{"compound": "B2 ScCd", "space_group": "Pm-3m", "method": "PBEsol", "remark": "without LO-TO splitting", "top optical phonon [cm-1]": 177}
{"compound": "orthorhombic CaZn₃O₄", "space_group": "Pmm2", "method": "MACE-MPA-0+D3(BJ) (machine-learned potential)", "energy of formation [eV/atom]": -1.91}
{"compound": "HfNb3O8", "space_group": "Cmmm", "system": "+1.6% uniaxial strain along [100]", "method": "MACE-MPA-0 (machine-learned potential)", "volume [Å³/atom]": 12.5}
{"compound": "HfSnS4", "space_group": "Cmmm", "method": "MACE-MPA-0 (machine-learned potential)", "volume [Å³/atom]": 23.0}
{"compound": "orthorhombic Cs₂MnTe₂", "space_group": "Ibam", "system": "uniaxial [010] strain of -4.5%", "method": "HSE06", "calculated band gap [eV]": 2.65}
{"compound": "tiemannite (HgSe)", "system": "+4.5% biaxial (001) strain at constant perpendicular cell length", "method": "PBEsol", "energy relative to the unstrained cell [meV/atom]": 34.97, "mean in-plane stress, positive in tension [GPa]": 3.908}
{"compound": "cubic Sr₂ZrFeO₆", "space_group": "Fm3̄m", "method": "PBE", "volume [Å³/atom]": 12.5}
{"compound": "scheelite-type LuVO4", "space_group": "I41/a", "method": "PBEsol", "static permittivity": 16.6}